{"formula": "FeCr5Ta6", "sg": "Immm, orthorhombic", "xc": "DFT-r2SCAN", "magnetization [T]": 0.20, "spin polarization of the density of states at the Fermi level [%]": -59}